First-principles data

DD-r2SCAN run on wurtzite ZnO (P63mc), Mg on Zn's site, in its lowest form at each charge (remark: not checked against measurements) finished: defect relaxation volume for q = 0 = -0.1 Å³, slope of the defect formation energy versus biaxial strain in the (001) plane (tensile positive) for charge state 0 = -5 meV/%, dE_f/dε (uniaxial stress ∥ [100], tensile ε > 0, q = 0) = -1 meV/%